Computed values

MACE-MPA-0 (machine-learned potential) predicts that YCo2BGe (I4mm) has an elastic constant C44 of 82.25 GPa, a Poisson's ratio (Hill average) of 0.249, a longitudinal speed of sound in a polycrystal of 5.502 km/s, a transverse speed of sound in a polycrystal of 3.182 km/s and an elastic Debye temperature of 439.1 K. PET-OMAD-S+D3(BJ) (machine-learned potential) gives SiBiSe3 (P-31m, no. 162) an elastic constant C44 of 14.65 GPa and a Poisson's ratio (Hill average) of 0.291. PET-MAD-S 1.6 (machine-learned potential) predicts that CdScAsS (R3m) has an elastic constant C44 of 12.51 GPa, a Poisson's ratio (Hill average) of 0.396, a longitudinal speed of sound in a polycrystal of 4.253 km/s, a transverse speed of sound in a polycrystal of 1.767 km/s and an elastic Debye temperature of 198.7 K. vdW-DF3-opt2 gives WMo2Mn (F-43m) an elastic constant C44 of 111.3 GPa, a Poisson's ratio (Hill average) of 0.316, a longitudinal speed of sound in a polycrystal of 5.939 km/s, a transverse speed of sound in a polycrystal of 3.081 km/s and an elastic Debye temperature of 422.0 K. hybrid DFT (HSE06) predicts that Y3Ru2Au (P4/mmm) has an elastic constant C44 of 45.73 GPa, a Poisson's ratio (Hill average) of 0.313, a longitudinal speed of sound in a polycrystal of 4.343 km/s, a transverse speed of sound in a polycrystal of 2.266 km/s and an elastic Debye temperature of 275.3 K. DFT (LDA) gives Ag3CuS2 (silver copper sulfide) (R-3m, no. 166) an elastic constant C44 of -5.21 GPa. MACE-MPA-0 (machine-learned potential) gives AlInO2 (aluminum indium oxide) (I4mm, no. 107) an elastic constant C44 of 36.82 GPa and a Poisson's ratio (Hill average) of 0.315. hybrid DFT (HSE06) gives BaCaAuAg (F-43m) an elastic constant C44 of 6.13 GPa, a Poisson's ratio (Hill average) of 0.370, a longitudinal speed of sound in a polycrystal of 2.527 km/s, a transverse speed of sound in a polycrystal of 1.149 km/s and an elastic Debye temperature of 124.3 K. PET-MAD-S 1.6 (machine-learned potential) predicts that Li2BaP2 (lithium barium phosphide) (I4/mmm, no. 139) has an elastic constant C44 of 48.09 GPa, a Poisson's ratio (Hill average) of 0.148, a longitudinal speed of sound in a polycrystal of 5.364 km/s, a transverse speed of sound in a polycrystal of 3.448 km/s and an elastic Debye temperature of 415.9 K. MACE-MPA-0 (machine-learned potential) gives Pb6STe5 (P-3m1, no. 164) an elastic constant C44 of 30.47 GPa, a Poisson's ratio (Hill average) of 0.275, a longitudinal speed of sound in a polycrystal of 2.929 km/s, a transverse speed of sound in a polycrystal of 1.631 km/s and an elastic Debye temperature of 166.9 K. DFT-PBEsol gives Mg3NBi (Pm-3m) an elastic constant C44 of 68.17 GPa, a Poisson's ratio (Hill average) of 0.201, a longitudinal speed of sound in a polycrystal of 5.162 km/s, a transverse speed of sound in a polycrystal of 3.158 km/s and an elastic Debye temperature of 403.9 K. PET-MAD-S 1.6 (machine-learned potential) gives BeHg4S3Te2 (R3m, no. 160) an elastic constant C44 of 13.63 GPa, a Poisson's ratio (Hill average) of 0.356, a longitudinal speed of sound in a polycrystal of 3.162 km/s, a transverse speed of sound in a polycrystal of 1.494 km/s and an elastic Debye temperature of 166.5 K. DFT-PBEsol gives ScTiN (P-6m2) an elastic constant C44 of 51.66 GPa, a Poisson's ratio (Hill average) of 0.238, a longitudinal speed of sound in a polycrystal of 7.501 km/s, a transverse speed of sound in a polycrystal of 4.397 km/s and an elastic Debye temperature of 608.9 K. DFT-PBEsol gives NaGeSb (P6_3mc, no. 186) an elastic constant C44 of 12.90 GPa, a Poisson's ratio (Hill average) of 0.257, a longitudinal speed of sound in a polycrystal of 3.458 km/s, a transverse speed of sound in a polycrystal of 1.977 km/s and an elastic Debye temperature of 217.1 K. DFT-PBEsol gives In7AlN4P4 (P3m1, no. 156) an elastic constant C44 of 30.30 GPa, a Poisson's ratio (Hill average) of 0.350, a Vickers hardness (empirical estimate) of 4.472 GPa, a longitudinal speed of sound in a polycrystal of 4.865 km/s, a transverse speed of sound in a polycrystal of 2.339 km/s and an elastic Debye temperature of 291.5 K. MACE-MPA-0 (machine-learned potential) predicts that HfNi6Ge (hafnium nickel germanide) (P-6m2, no. 187) has an elastic constant C44 of 41.85 GPa, a Poisson's ratio (Hill average) of 0.355, a longitudinal speed of sound in a polycrystal of 4.875 km/s, a transverse speed of sound in a polycrystal of 2.310 km/s and an elastic Debye temperature of 336.0 K. hybrid DFT (HSE06) predicts that La2AgAu intermetallic (R-3m, no. 166) has an elastic constant C44 of 2.92 GPa. PET-OMat-S (machine-learned potential) predicts that MoIr2Zn (P4/mmm) has an elastic constant C44 of 135.3 GPa, a Poisson's ratio (Hill average) of 0.285, a longitudinal speed of sound in a polycrystal of 5.031 km/s, a transverse speed of sound in a polycrystal of 2.757 km/s and an elastic Debye temperature of 374.6 K. hybrid DFT (HSE06) gives BaPt2As (barium platinum arsenide) (I-42d, no. 122) an elastic constant C44 of 9.96 GPa, a Poisson's ratio (Hill average) of 0.386, a longitudinal speed of sound in a polycrystal of 3.352 km/s, a transverse speed of sound in a polycrystal of 1.444 km/s and an elastic Debye temperature of 160.5 K. PET-OMat-S (machine-learned potential) gives LaAgNiZn intermetallic (R3m, no. 160) an elastic constant C44 of 20.97 GPa, a Poisson's ratio (Hill average) of 0.354, a longitudinal speed of sound in a polycrystal of 3.650 km/s, a transverse speed of sound in a polycrystal of 1.735 km/s and an elastic Debye temperature of 211.9 K. rVV10 gives SnSb4Se7 (P-3m1) an elastic constant C44 of 27.25 GPa and a Poisson's ratio (Hill average) of 0.254. PET-OMAD-S (machine-learned potential) predicts that Ta2TiV2N5 (tantalum titanium vanadium nitride) (P3m1, no. 156) has an elastic constant C44 of 183.3 GPa, a Poisson's ratio (Hill average) of 0.216, a longitudinal speed of sound in a polycrystal of 7.537 km/s, a transverse speed of sound in a polycrystal of 4.537 km/s and an elastic Debye temperature of 704.0 K. PET-OMAD-S (machine-learned potential) gives Cd2SrO3 (cadmium strontium oxide) (P-3m1, no. 164) an elastic constant C44 of 39.49 GPa, a Poisson's ratio (Hill average) of 0.342, a longitudinal speed of sound in a polycrystal of 4.894 km/s, a transverse speed of sound in a polycrystal of 2.401 km/s and an elastic Debye temperature of 332.7 K. MACE-MPA-0 (machine-learned potential) predicts that Mg4La2AlInO2 (I4/mmm, no. 139) has an elastic constant C44 of 50.00 GPa, a Poisson's ratio (Hill average) of 0.196, a longitudinal speed of sound in a polycrystal of 5.017 km/s, a transverse speed of sound in a polycrystal of 3.084 km/s and an elastic Debye temperature of 373.2 K.